Computed values

Calculations on lanthanum yttrium oxide (LaYO$_{3}$) (P$\bar{3}$m1) (+1% uniaxial strain along [0001]) with r2SCAN meta-GGA yield a lattice constant a of 3.789 Å, a lattice parameter c of 12.10 Å, a crystal density of 6.088 g cm⁻³, an avg. NN distance r$_{NN}$ of 2.349 Å, a min. La–1NN distance of 2.305 Å and a maximum first-shell La–neighbour separation r$_{max}$ of 2.691 Å.
With r2SCAN+D3(BJ), we obtain for selenium disulfide (SeS$_{2}$) (C2) (+0.5% uniaxial strain along [010]) a lattice constant a of 7.678 Å, a lattice parameter c of 4.593 Å, a crystal density of 3.093 g cm⁻³, an avg. NN distance r$_{NN}$ of 2.109 Å, a min. Se–1NN distance of 2.234 Å and a maximum first-shell Se–neighbour separation r$_{max}$ of 2.234 Å.
Calculations on Co2PtNiAl2 (P4mm) with r2SCAN meta-GGA yield a lattice constant a of 2.803 Å, a lattice parameter c of 9.191 Å, a crystal density of 9.786 g cm⁻³ and an avg. NN distance r$_{NN}$ of 2.464 Å.
Calculations on MgLaAg$_{2}$ (Fm$\bar{3}$m) with r2SCAN meta-GGA yield a lattice constant a of 7.230 Å, a crystal density of 6.659 g cm⁻³ and an avg. NN distance r$_{NN}$ of 3.131 Å.
With r2SCAN meta-GGA, we obtain for Ru$_{2}$NiAl$_{3}$ (P$\bar{3}$m1) a lattice constant a of 4.165 Å, a lattice parameter c of 5.080 Å, a crystal density of 7.436 g cm⁻³, an avg. NN distance r$_{NN}$ of 2.521 Å, a min. Ru–1NN distance of 2.511 Å and a maximum first-shell Ru–neighbour separation r$_{max}$ of 2.569 Å.
Calculations on MgTiRuIr (F-43m) (+1% biaxial strain in the (111) plane) with r2SCAN meta-GGA yield a lattice constant a of 6.173 Å, a crystal density of 10.32 g cm⁻³, an avg. NN distance r$_{NN}$ of 2.637 Å, a min. Ti–1NN distance of 2.630 Å, a maximum first-shell Ti–neighbour separation r$_{max}$ of 2.687 Å and a relative change in the (111) interplanar spacing of -0.845 %.
Calculations on CsAgPo (P4/nmm) (+3% biaxial strain in the (001) plane) with HSE06 hybrid DFT yield a lattice constant a of 5.351 Å, a lattice parameter c of 8.388 Å, a crystal density of 6.218 g cm⁻³, an avg. NN distance r$_{NN}$ of 3.315 Å, a min. Ag–1NN distance of 3.070 Å and a maximum first-shell Ag–neighbour separation r$_{max}$ of 3.070 Å.
Calculations on V$_{2}$Pd$_{8}$NiRu (C2/m) (+1.6% uniaxial strain along [010]) with r2SCAN meta-GGA yield a lattice constant a of 8.932 Å, a b-axis length of 8.317 Å, a lattice parameter c of 4.638 Å, a crystal density of 10.94 g cm⁻³, an avg. NN distance r$_{NN}$ of 2.659 Å and a min. Pd–1NN distance of 2.646 Å.
With rVV10, we obtain for copper indium diselenide (CuInSe$_{2}$) (Pm) (at 0.5 GPa) a lattice constant a of 4.198 Å, a b-axis length of 4.198 Å, a lattice parameter c of 5.429 Å, a crystal density of 5.836 g cm⁻³, an avg. NN distance r$_{NN}$ of 2.663 Å and an average In-site bond length (8 nearest neighbors) of 2.816 Å. As measured, CuInSe2 (I-42d) at ambient pressure has a density of 5.75 g/cm³.
With r2SCAN meta-GGA, we obtain for rhombohedral lanthanum aluminate (R$\bar{3}$c) (-1.6% uniaxial strain along [0001]) a lattice constant a of 5.385 Å, a lattice parameter c of 12.90 Å, a crystal density of 6.577 g cm⁻³, an avg. NN distance r$_{NN}$ of 2.023 Å, a min. O–1NN distance of 1.897 Å and a maximum first-shell O–neighbour separation r$_{max}$ of 1.897 Å. In experiments on unstrained LaAlO3 (perovskite, R-3c), a = 3.78 Å. In experiments on unstrained LaAlO3 (pseudocubic perovskite, R-3c), the density is 6.51 g/cm³ (single crystal, 298 K).
With GGA-PBEsol, we obtain for Cd4SSe2Te (P-4m2) a lattice constant a of 4.347 Å, a lattice parameter c of 12.16 Å, a crystal density of 5.546 g cm⁻³ and an avg. NN distance r$_{NN}$ of 2.627 Å.
With GGA-PBEsol, we obtain for chalcopyrite copper aluminum disulfide (at 2 GPa) a lattice constant a of 5.219 Å, a lattice parameter c of 10.39 Å, a crystal density of 3.628 g cm⁻³, an avg. NN distance r$_{NN}$ of 2.255 Å, a min. Al–1NN distance of 2.253 Å and a maximum first-shell Al–neighbour separation r$_{max}$ of 2.253 Å. Measurements on CuAlS2 (chalcopyrite, I-42d) at ambient pressure find a = 5.323, c = 10.44 Å (298 K) and a density of 3.47 g/cm³.
Calculations on Ga$_{7}$Sb$_{5}$As$_{2}$ (R3m) (at 4 GPa) with r2SCAN meta-GGA yield a lattice constant a of 4.164 Å, a lattice parameter c of 71.29 Å, a crystal density of 5.801 g cm⁻³, an avg. NN distance r$_{NN}$ of 2.523 Å, a min. As–1NN distance of 2.412 Å and a maximum first-shell As–neighbour separation r$_{max}$ of 2.504 Å.
Calculations on IrPb (P6$_{3}$/mmc) with r2SCAN meta-GGA yield a lattice constant a of 4.141 Å, a lattice parameter c of 5.661 Å, a crystal density of 15.78 g cm⁻³, an avg. NN distance r$_{NN}$ of 2.778 Å and a mean interatomic distance between lead and its 6 nearest neighbouring atoms of 2.778 Å. In the lab, it shows a = 3.993, c = 5.566 Å (NiAs type, 298 K).
With r2SCAN meta-GGA, we obtain for KSrI$_{3}$ (Cmcm) (at 4 GPa) a lattice constant a of 4.521 Å, a b-axis length of 14.28 Å, a lattice parameter c of 11.54 Å, a crystal density of 4.524 g cm⁻³, an avg. NN distance r$_{NN}$ of 3.185 Å and a min. Sr–1NN distance of 3.114 Å.
Calculations on HfPtPdCu (I$\bar{4}$m2) (+0.8% biaxial strain in the (001) plane) with r2SCAN meta-GGA yield a lattice constant a of 4.018 Å, a lattice parameter c of 7.665 Å, a crystal density of 14.59 g cm⁻³, an avg. NN distance r$_{NN}$ of 2.776 Å, a min. Pt–1NN distance of 2.776 Å and a maximum first-shell Pt–neighbour separation r$_{max}$ of 2.841 Å.